Compound & Space group & System & Functional & Remark & Result & measured \\
\hline
ceria (CeO2) & Fm-3m & N substituting for O, 12.5% N & GGA-PBE & - & lattice parameter a 5.483 Å; average nearest-neighbor distance at the 4-coordinate dopant site 2.396 Å; relative change in mean atomic volume 1.057 % & - \\
trigonal GeBi₂Sb₂Te₇ & #156 & - & rVV10 & - & lattice parameter a 4.418 Å; unit-cell edge length c 24.10 Å & - \\
body-centered tetragonal indium metal & - & substitutional Zn impurity, substitution level 1/27 & r²SCAN & doubtful: the k-mesh, or the interpolation on it, may be too coarse & lattice parameter a 3.410 Å; unit-cell edge length c 4.453 Å & - \\
monoclinic sodium manganese(III) oxide & #13 & - & GGA-PBE & - & lattice parameter a 2.858 Å; b-axis lattice constant 6.347 Å; unit-cell edge length c 5.679 Å & - \\
rock-salt CsF & Fm-3m & - & GGA-PBE & - & lattice parameter a 6.108 Å & a = 6.02 Å (NaCl structure, 293 K) \\
monoclinic MoSSe & #8 & - & PBE+D3(BJ) & - & lattice parameter a 25.45 Å; b-axis lattice constant 3.212 Å; unit-cell edge length c 5.559 Å & - \\
rhombohedral PbPTe₃ & #148 & - & r²SCAN+rVV10 & - & lattice parameter a 7.458 Å; unit-cell edge length c 21.16 Å; ρ 6.071 g/cm^3; mean NN distance 2.579 Å; average interlayer spacing 7.052 Å & PbPTe3 (phase not stated): density 6.73 g/cm³ \\
monoclinic CuZr₂ & #12 & - & GGA-PBEsol & - & lattice parameter a 10.47 Å; b-axis lattice constant 3.205 Å; unit-cell edge length c 8.091 Å; ρ 7.243 g/cm^3; mean NN distance 2.637 Å; conventional-cell β 123.8 deg & - \\
AgGaSbCl & R3m & - & GGA-PBE & - & lattice parameter a 4.356 Å; unit-cell edge length c 21.49 Å; ρ 4.723 g/cm^3; mean NN distance 2.547 Å; shortest interatomic contact 2.437 Å & - \\
rhombohedral LaY₂AlO₆ & #146 & - & r²SCAN & - & lattice parameter a 5.637 Å; unit-cell edge length c 14.76 Å & - \\
CaF2-type platinum dialuminide & - & - & GGA-PBE & - & lattice parameter a 5.945 Å & a = 5.922 Å (cubic) \\
cubic niobium(II) oxide & #221 & Bi replacing Nb, substitution level 1/12 & r²SCAN & - & lattice parameter a 4.269 Å; average nearest-neighbor distance at the 4-coordinate dopant site 2.310 Å; relative change in mean atomic volume 3.773 % & - \\